Relaxed structures from a DFT study of N on O's site next to N on O's site in La2O3 (P-3m1); at a 4-fold site of O

They can include metastable forms, forms that only their symmetry keeps from distorting, and reference structures, such as a clean host or a free molecule. Many lattices were held, and may come from another functional. Learned potentials proposed many of the starting structures, and made any amorphous part.

A supercell with the defect (28 La, 2 N and 40 O atoms, charge +3, net moment 1 μB), relaxed in r2SCAN:
70
Lattice="9.8381 -3.408 0 1.9676 -10.224 -6.127 -1.9676 10.224 -6.127" pbc="T T T"
La 5.931 -1.167 -10.792
La -0.009 2.317 -10.762
La 1.981 -1.118 -10.722
La 7.79 -4.531 -10.642
O 9.804 -5.714 -10.199
O 5.844 1.107 -10.225
O 3.944 -2.285 -10.103
O 7.88 -2.281 -10.131
O 1.974 1.167 -10.121
O 5.935 -1.142 -8.373
O 3.938 2.311 -8.401
O 9.829 -7.98 -8.263
O 3.922 -4.532 -8.254
O 7.859 -4.527 -8.282
O -0.019 2.315 -8.316
O 7.795 2.35 -8.336
O 5.959 -7.919 -8.16
O 1.999 -1.098 -8.186
La 9.822 -5.695 -7.663
La 4.013 -2.282 -7.743
La 5.863 1.122 -7.697
La 1.967 1.264 -7.742
La -0.052 4.601 -7.652
La 3.88 4.555 -7.667
La 7.883 -9.159 -7.608
La 1.974 -5.722 -7.623
La 5.872 -5.646 -7.593
La 7.883 -2.239 -7.63
La 7.637 4.389 -7.096
O 5.664 -10.402 -6.322
O 3.89 -6.88 -6.204
O 4.057 0.093 -6.161
O -0.002 6.849 -6.199
O 3.865 6.77 -6.17
O 9.88 -10.157 -6.055
O 5.969 -3.358 -6.088
O 9.837 -3.438 -6.058
O 7.837 0.01 -6.109
O 5.778 3.319 -6.096
O 1.999 3.402 -6.149
O 1.867 -3.338 -6.031
O 8.107 -6.633 -5.936
La 2.199 -0.977 -5.162
La 9.825 -8.003 -4.657
La 5.888 -7.878 -4.65
La 3.875 -4.451 -4.616
La 7.827 -4.508 -4.634
La 5.955 -1.143 -4.59
La 0.049 2.218 -4.605
La 3.973 2.29 -4.561
La 1.952 5.651 -4.627
La 7.868 2.148 -4.516
O 1.958 -5.653 -3.961
O 5.851 -5.626 -4.034
O 3.892 -2.163 -3.957
O 7.903 -2.289 -3.917
O 2.04 1.062 -3.922
O 5.897 1.101 -3.856
O 0.016 4.505 -3.941
O 3.9 4.554 -3.884
N 0.544 -1.93 -3.383
N 1.421 -1.473 -2.746
O 7.911 -4.649 -2.174
O 3.9 -4.523 -2.214
O 0.007 2.248 -2.17
O 5.952 -1.186 -2.097
La 7.928 -2.361 -1.514
La 3.976 -2.305 -1.497
La 1.978 1.19 -1.473
O 0.099 -0.067 -0.099

A supercell with the defect (28 La, 2 N and 40 O atoms, charge +3, net moment 1 μB), relaxed in HSE06:
70
Lattice="9.8381 -3.408 0 1.9676 -10.224 -6.127 -1.9676 10.224 -6.127" pbc="T T T"
La 5.928 -1.174 -10.779
La -0.021 2.327 -10.753
La 1.968 -1.122 -10.731
La 7.804 -4.53 -10.622
O 9.801 -5.717 -10.182
O 5.821 1.1 -10.239
O 3.933 -2.291 -10.114
O 7.874 -2.28 -10.126
O 1.961 1.166 -10.132
O 5.925 -1.145 -8.378
O 3.925 2.307 -8.403
O 7.776 2.333 -8.356
O 9.839 -7.979 -8.253
O 3.925 -4.532 -8.257
O 7.866 -4.521 -8.27
O -0.026 2.322 -8.326
O 2 -1.095 -8.201
O 5.979 -7.912 -8.146
La 3.996 -2.282 -7.762
La 1.95 1.26 -7.753
La 9.832 -5.691 -7.653
La 5.851 1.117 -7.707
La -0.067 4.612 -7.667
La 3.867 4.552 -7.674
La 7.896 -9.161 -7.627
La 1.982 -5.732 -7.632
La 5.871 -5.638 -7.605
La 7.878 -2.229 -7.637
La 7.617 4.379 -7.115
O 5.62 -10.433 -6.347
O 3.886 -6.895 -6.223
O 4.049 0.091 -6.155
O -0.046 6.82 -6.194
O 3.851 6.772 -6.178
O 5.98 -3.359 -6.079
O 0.041 -0.001 -6.063
O 7.824 0.011 -6.118
O 5.783 3.321 -6.101
O 2.01 3.401 -6.139
O 9.881 -10.142 -6.035
O 1.891 -3.307 -6.028
O 8.149 -6.604 -5.912
La 2.214 -0.968 -5.143
La 9.812 -8.021 -4.665
La 5.871 -7.876 -4.631
La 7.8 -4.504 -4.639
La 3.866 -4.432 -4.601
La 5.966 -1.14 -4.583
La 0.063 2.208 -4.59
La 3.982 2.295 -4.551
La 1.954 5.641 -4.62
La 7.883 2.151 -4.504
O 1.959 -5.647 -3.968
O 5.835 -5.631 -4.038
O 7.909 -2.288 -3.92
O 3.911 -2.159 -3.942
O 2.058 1.077 -3.902
O 5.907 1.104 -3.855
O 0.021 4.497 -3.931
O 3.908 4.558 -3.879
N 0.544 -1.923 -3.384
N 1.417 -1.481 -2.743
O 7.888 -4.652 -2.188
O 3.891 -4.523 -2.211
O 0.004 2.242 -2.163
O 5.965 -1.182 -2.094
La 7.934 -2.38 -1.529
La 4 -2.307 -1.491
La 1.989 1.207 -1.466
O 0.068 -0.097 -0.1

A supercell with the defect (28 La, 2 N and 40 O atoms, charge +3, net moment 1 μB), relaxed in PBEsol:
70
Lattice="9.8381 -3.408 0 1.9676 -10.224 -6.127 -1.9676 10.224 -6.127" pbc="T T T"
La 5.933 -1.168 -10.775
La -0.021 2.328 -10.751
La 1.97 -1.116 -10.73
La 7.806 -4.536 -10.627
O 9.805 -5.717 -10.178
O 5.83 1.104 -10.21
O 3.936 -2.283 -10.106
O 7.877 -2.283 -10.121
O 1.963 1.172 -10.122
O 5.928 -1.147 -8.373
O 3.928 2.307 -8.399
O 9.837 -7.983 -8.262
O 3.924 -4.53 -8.263
O 7.863 -4.529 -8.279
O -0.027 2.321 -8.326
O 7.788 2.332 -8.342
O 5.97 -7.916 -8.174
O 1.996 -1.095 -8.207
La 3.995 -2.277 -7.758
La 9.83 -5.696 -7.654
La 5.855 1.121 -7.698
La 1.953 1.262 -7.748
La -0.053 4.609 -7.662
La 3.867 4.554 -7.67
La 7.888 -9.16 -7.63
La 1.982 -5.732 -7.634
La 5.867 -5.645 -7.61
La 7.879 -2.237 -7.635
La 7.629 4.381 -7.115
O 5.633 -10.418 -6.342
O 3.888 -6.901 -6.238
O 4.05 0.095 -6.155
O 2.006 3.416 -6.158
O -0.027 6.828 -6.196
O 3.843 6.777 -6.183
O 5.988 -3.366 -6.074
O 0.021 -0.008 -6.062
O 7.826 -0.004 -6.099
O 5.783 3.316 -6.102
O 9.879 -10.136 -6.02
O 1.881 -3.313 -6.027
O 8.134 -6.618 -5.915
La 2.203 -0.97 -5.142
La 9.817 -8.016 -4.66
La 5.88 -7.877 -4.627
La 7.808 -4.511 -4.64
La 3.871 -4.431 -4.602
La 5.964 -1.143 -4.587
La 0.046 2.211 -4.596
La 3.978 2.291 -4.559
La 1.954 5.648 -4.623
La 7.879 2.15 -4.51
O 1.964 -5.647 -3.96
O 5.837 -5.633 -4.026
O 7.905 -2.297 -3.912
O 3.904 -2.16 -3.946
O 2.044 1.08 -3.916
O 5.905 1.104 -3.858
O 0.021 4.499 -3.932
O 3.905 4.558 -3.885
N 0.536 -1.93 -3.381
N 1.425 -1.472 -2.749
O 7.895 -4.652 -2.184
O 3.895 -4.516 -2.219
O -0.003 2.243 -2.17
O 5.963 -1.18 -2.104
La 7.928 -2.381 -1.528
La 3.992 -2.302 -1.49
La 1.983 1.204 -1.471
O 0.081 -0.091 -0.104

A supercell with the defect (28 La, 2 N and 40 O atoms, charge +3, net moment 1 μB), relaxed in RPBE:
70
Lattice="9.8381 -3.408 0 1.9676 -10.224 -6.127 -1.9676 10.224 -6.127" pbc="T T T"
La 5.934 -1.17 -10.795
La -0.01 2.321 -10.761
La 1.978 -1.118 -10.726
La 7.792 -4.532 -10.637
O 9.805 -5.715 -10.191
O 5.838 1.103 -10.236
O 3.943 -2.286 -10.113
O 7.884 -2.282 -10.132
O 1.973 1.168 -10.127
O 5.936 -1.142 -8.376
O 3.94 2.312 -8.401
O 9.83 -7.98 -8.258
O 3.919 -4.53 -8.254
O 7.86 -4.526 -8.272
O -0.019 2.317 -8.311
O 7.79 2.346 -8.344
O 1.998 -1.097 -8.194
O 5.966 -7.915 -8.149
La 9.825 -5.694 -7.659
La 4.011 -2.28 -7.748
La 5.864 1.12 -7.696
La 1.968 1.264 -7.744
La -0.057 4.605 -7.651
La 3.881 4.557 -7.666
La 7.883 -9.161 -7.608
La 1.975 -5.725 -7.624
La 5.869 -5.642 -7.59
La 7.882 -2.236 -7.627
La 7.637 4.389 -7.103
O 5.653 -10.41 -6.333
O 3.886 -6.878 -6.206
O 4.056 0.093 -6.163
O -0.01 6.845 -6.204
O 3.872 6.763 -6.167
O 9.885 -10.158 -6.052
O 5.963 -3.351 -6.091
O 0.007 -0.025 -6.053
O 7.829 0.015 -6.117
O 5.779 3.319 -6.095
O 2.007 3.396 -6.141
O 1.87 -3.333 -6.027
O 8.118 -6.627 -5.924
La 2.198 -0.977 -5.155
La 9.823 -8.003 -4.662
La 5.888 -7.875 -4.65
La 7.828 -4.509 -4.639
La 3.872 -4.445 -4.615
La 5.955 -1.145 -4.592
La 0.055 2.215 -4.607
La 3.972 2.291 -4.561
La 1.954 5.648 -4.631
La 7.868 2.147 -4.514
O 1.959 -5.651 -3.961
O 5.848 -5.625 -4.04
O 7.904 -2.288 -3.923
O 3.895 -2.161 -3.948
O 2.046 1.065 -3.913
O 5.896 1.1 -3.857
O 0.016 4.503 -3.947
O 3.9 4.554 -3.882
N 0.54 -1.933 -3.386
N 1.426 -1.472 -2.744
O 7.909 -4.651 -2.183
O 3.899 -4.524 -2.207
O 0.007 2.247 -2.17
O 5.956 -1.188 -2.091
La 7.931 -2.367 -1.516
La 3.975 -2.303 -1.492
La 1.981 1.19 -1.468
O 0.095 -0.071 -0.104
